Simulation summary

| Compound | Symmetry | System | Method | Remark | Result |
|---|---|---|---|---|---|
| diamond cubic elemental silicon | - | substitutional gold next to substitutional gallium, charge 0, spin 1, about C3v symmetry, nucleus: Si with 4 Si at 2.34 to 2.36 Å, 3.91 Å from the atom with the most spin, mean of 6 alike | HSE06 | the ground state is unsure; the isotropic part lacks core polarization | ²⁹Si principal hyperfine coupling constant (smallest in magnitude) -1.90 MHz; intermediate-magnitude principal value of the ²⁹Si hyperfine tensor -2.13 MHz; largest-magnitude principal value of the ²⁹Si hyperfine tensor -7.94 MHz |
| monoclinic hafnium(IV) oxide | P21/c | niobium at the hafnium position next to tin at the hafnium position, charge 0, spin 1/2, about C1 symmetry, nucleus: Hf with 7 O at 2.03 to 2.25 Å, 3.28 Å from the atom with the most spin | DD-PBE0 on HSE06 geometries | - | integrated spin magnetization in the atom's Voronoi volume 0.000 electrons |
| amorphous Ga-Zn-O with Ga:Zn = 2:1 | - | Zn atom (bonded to 4 O; 3.36 Å from the defect) at an O vacancy (charge 0; the missing O was bonded to 3 Ga; nearest metals Ga at 1.4 Å, Ga at 2.2 Å, Ga at 2.8 Å, Zn at 3.3 Å and Ga at 3.3 Å) | LAK on r2SCAN geometries | such values missed their lab check; a learned potential made the glass | ⁶⁷Zn quadrupole coupling constant (C_Q) 21.0 MHz |
| cubic gallium monoarsenide | - | gallium antisite on the arsenic site next to the hydrogen interstitial, most stable configuration of each charge state | DD-r2SCAN | the spin is unsure | trap level Et − Ev (0/+) 0.11 eV; pressure coefficient of the (+1/0) charge transition level with respect to the valence band edge -20 meV/GPa; ∂(E_CBM − ε(+1/0))/∂P 133 meV/GPa |
| zinc telluride (ZnTe) | F-43m | phosphorus at the tellurium position, 1E20 defects/cc, defect charge -1, free-carrier scattering off | HSE06 (partly with r2SCAN force constants) + T-matrix and Boltzmann transport | the same calculation in r2SCAN missed its lab check on dopants that give free carriers; the defect's scattering is probably a little low | κL at 200 K 20.7 W/m-K; κL at 400 K 10.5 W/m-K; κL at 600 K 6.66 W/m-K |
| trigonal tellurium | - | substitutional antimony | HSE06 + a hydrogenic model with r2SCAN's band mass | an unsure finite-size correction; spin-orbit coupling matters here, and is left out; this method missed its lab check | trap depth Ec − Et (−/0) 0.61 eV |
| the reactant complex of the gas-phase oxidative addition Ni(CO)3 + PH3 → NiH(PH2)(CO)3 | - | singlet | ωB97X-V | - | Hirshfeld group charge Q of the atoms originating from the first reactant -0.16 e |
| amorphous Ga-Zn-O with Ga:Zn = 1:1 | - | O atom (neighbours Ga at 1.94 Å (which has 4 O), Zn at 2.05 Å (4 O), Zn at 2.09 Å (5 O), Zn at 2.10 Å (5 O)), pristine, quenched model 1, 1 eV broadening, energies calibrated against the measured ZnO peak | LAK with a full core hole on r2SCAN geometries | such values missed their lab check; a learned potential made the glass | O K-edge XANES onset energy at σ = 0.25 Mb 531.63 eV; centroid energy of the O K-edge absorption spectrum between 528 and 548 eV 538.39 eV; position of the 1st of 4 absorption peaks at the O K edge 532.7 eV; O K-edge NEXAFS peak energy (2nd peak out of 4) 536.8 eV; position of the 3rd of 4 oxygen K-edge X-ray absorption peaks 540.1 eV; energy position of peak 4 of 4 in the O K-edge X-ray absorption near-edge structure 542.8 eV |
| amorphous In-Ga-Zn oxide (In:Ga:Zn = 2:1:3) | - | O atom (bonded to 1 In, 1 Ga and 2 Zn; 3.05 Å from the defect) at an O vacancy holding one H (charge -1; as H on metal; the missing O was bonded to 2 In, 1 Ga and 1 Zn; nearest metals In at 2.0 Å, In at 2.2 Å, Zn at 2.5 Å, Ga at 3.0 Å and Zn at 3.1 Å) | LAK on r2SCAN geometries | such values missed their lab check; a learned potential made the glass; metals trap two of the electrons, and in HSE06 such forms are almost never as stable as charge +1 | electric quadrupole coupling constant C_Q of the O-17 nucleus 1.55 MHz |
| ZnF2(110) | - | ligand transfer F* + SiCl3(CH3) → Cl* + SiFCl2(CH3), which hands Cl to a top Zn atom (originally bonded to 5 F), 1.65 nm² cell | rev-vdW-DF2//r2SCAN+rVV10 | r2SCAN+rVV10 missed its lab check on barriers; a more strongly bound state lies off this path | overall barrier including desorption (largest rise from any state to a later one) 0.73 eV |
| uncoated RuAl(110) substrate | - | ordered monolayer of the thiol C6H6S (R-SH → RS* + ½ H2, R = phenyl), 3.99 molecules/nm², 2 per cell | optB88-vdW on rev-vdW-DF2 geometries | not checked against measurements; r2SCAN+rVV10's magnetism here may be an artefact; a ring has leant over, and binds through its carbons | energy of reaction per attached molecule starting from the unfunctionalised substrate and the gas (negative if downhill) -2.33 eV |
| sapphire (aluminum(III) oxide) | - | chlorine at the oxygen position next to zirconium at the aluminum position, charge 0, spin 1, about C1 symmetry, nucleus: O with 3 Al at 1.82 to 1.95 Å and 1 Zr at 2.31 Å, 2.31 Å from the atom with the most spin | HSE06 | the ground state is unsure | principal component of A(¹⁷O) with the smallest absolute value -7.07 MHz; ¹⁷O A-tensor eigenvalue of intermediate magnitude -7.14 MHz; oxygen-17 hyperfine interaction tensor eigenvalue farthest from zero -11.5 MHz; core contribution to the ¹⁷O Fermi contact term 0.51 MHz |